Computed values

* tetragonal Sn2Pb3S3Se2 (I4mm): HISS calculated band gap E_g 0.5 eV
* monoclinic magnesium metavanadate (C2/c): r²SCAN minimum interatomic distance 1.639 Å
* orthorhombic Al5Fe6Mn(010) surface (Cmmm), film 12.0 angstroms in thickness: PBEsol WF 4.7 eV
* CaMgP2Te5Se (P1): MACE-MPA-0+D3(BJ) (machine-learned potential) atomic volume 29 A^3/atom
* MgTiPdIn (P4mm), Cd substituting for In, 1 in 8: HSE06 electronic density of states near the Fermi level (within about 0.4 eV) 0.488 states/eV per atom
* monoclinic Fe4Si3Ge5 (C2): HSE06 orientationally averaged effective hole mass (harmonic average) 0.226 mₑ, FeGe2–FeSi2 mixing energy (P42/mnm endmembers as reference) 17.15 meV atom⁻¹
* BaLa2Zn3 (P4/mmm), neutral Zn vacancy (14-fold site), 24-atom cell: HSE06 electronic density of states near the Fermi level (within about 0.4 eV) 0.799 states/eV per atom
* hexagonal Co2La(11-20) surface (P6/mmm), film 7.8 angstroms in thickness: HSE06 (remark: doubtful: it includes the strain energy of another functional's geometry) surface energy γ 1.0 J m-2
* tetragonal Ni2MoTi3 (P4/mmm), neutral titanium vacancy defect (next to 4 Mo, 4 Ni and 6 Ti), vs. pure elements, 24 atoms/cell: MS0 (remark: doubtful: it includes the strain energy of another functional's geometry) energy of formation 3.0 eV
* trigonal Ge2As2Te5 (P-3m1): HSE06 calculated widest gap in the density of states around E_F 0.510 eV, calculated occupied-unoccupied gap 0.510 eV
* Ta2V3W (R-3m), neutral Ta-on-W antisite, 24-atom cell, from the pure elements: PBEsol energy of formation 0.6 eV
* MgAuAg3 (C2/c): r2SCAN+D4+SOC electronic density of states near the Fermi level (within about 0.4 eV) 0.262 states/eV per atom
* tetragonal HgZn2SnS4 (P-42m): PET-OMat-S (machine-learned potential) atomic volume 25 A^3/atom
* tetragonal EuLi2GeS4 (I-42m): HSE06 (remark: doubtful: it includes the strain energy of another functional's geometry) E_f -1.4 eV/atom
* tetragonal NiPd3Se4 (P4_2/m), bismuth dopant on a palladium site (site 1 of 2), on 1 of 12 sublattice sites: r²SCAN substitutional energy 0.9 eV
* Rh2CoTe4, (001)-oriented slab, thickness ≈ 12 Å, indices referred to the ordered cell, S substituted for the outermost Te: HSE06 electronic density of states near the Fermi level (within about 0.2 eV) 0.363 states/eV per atom